Simulation summary

NdMnGe [P4/nmm] by r²SCAN → crystallographic density D$_x$ 6.94 g/cm3, energy above the lowest-energy combination of other phases -33 meV/atom, N(E$_F$) 0.08 per eV per atom
half-Heusler LiBeN by r²SCAN → crystallographic density D$_x$ 2.44 g/cm3, energy above the lowest-energy combination of other phases 168 meV/atom, E$_{coh}$ 4.22 eV/atom
V$_9$Mn$_{12}$InGa$_2$ [I4/mmm] by r²SCAN → K$_0$ 97 GPa
Mo$_6$Co$_5$Si$_7$ [Cmcm], (130) face, spin polarization neglected by r²SCAN → surface energy γ 2.4 J/m^2
Li$_4$RhBeH$_4$ [P4mm] by r²SCAN → K$_0$ 61 GPa
CuOsO$_3$ [I4$_1$22] by r²SCAN+U → net magnetic moment per magnetic atom with unconstrained spin directions 0.00 μB
ThNi$_2$Pt$_3$ [P6/mmm] by r²SCAN → modulus of elasticity in shear 87 GPa, tensile modulus 229 GPa
ZrCrSi [P-62m] by r²SCAN → modulus of elasticity in shear 102 GPa, tensile modulus 246 GPa
LaFeSnO$_5$ [Pna2$_1$] by r²SCAN+U+rVV10 → E$_f$ -2.5 eV/atom
Ag$_2$ZnSb [P2$_1$/c] by r²SCAN+rVV10 → E$_f$ 0.0 eV/atom
Pb$_4$Fe$_3$InO$_4$(BO$_3$)$_4$ [P-1] by r²SCAN+U+rVV10 → K$_0$ 79 GPa
MnAuSi$_2$ [P2$_1$/m] by r²SCAN → theoretical bandgap energy 0.0 eV